Computed values

Within r2SCAN, Mn solute at the Σ9(221)[11̄0] STGB in fcc Rh (1 solute atom per 0.87 nm²) (remark: this method missed its lab check) is found to have an E_seg,min (from a bulk Rh substitutional site, negative if bound) of -0.12 eV.